When SrNiO3(001) in Pnma (8.0 Å film) is calculated with HSE06 hybrid DFT (remark: doubtful), the work function is 5.81 eV.
When Pd6Au5Ag(001) in P2/m (13.7 Å film) is calculated with r2SCAN meta-GGA, the work function is 5.30 eV.
When ordered Mg0.2Zn0.8Rh(110) in P4/mmm (8.5 Å film) is calculated with HISS, the work function is 4.71 eV.
We ran DFT-LDA on Ca4Ag2Ga(10-11) in R-3m (8.8 Å film) and found that its work function is 2.02 eV.